magnesium indium selenide MgIn2Se4 [Fd-3m], neutral missing indium atom (V_{In}), cell size N_atoms = 28 by DFT-r2SCAN -> average outward displacement of the defect's nearest neighbors -0.016 Å, greatest distance moved by any host atom 0.167 Å
uranium copper germanide U3Cu4Ge4 [C2/m], substitutional arsenic impurity at the germanium site (As_{Ge}) (6-fold site), 1 in every 12 substituted by PET-OMat-S (machine-learned potential) -> energy of substitution -0.14 eV